Simulation summary

crystal  system  theory  remark  ⟨Z*⟩ of Sr [e]  ⟨Z*⟩ of Hf [e]  ⟨Z*⟩ of Zr [e]  ⟨Z*⟩ of O [e]
tetragonal (P42/nmc) Hf0.5Zr0.5O2 with Sr on 3.12% of the cation sites and compensating vacancies on 1.56% of the O sites  clamped to the polar phase's (001) plane at +1% biaxial strain, in its own lowest orientation, one quasi-random Zr16Hf15SrO63 cell  r2SCAN+rVV10  the tetragonal cell is distorted, and is tetragonal only on average  2.64  5.17  5.29  -2.62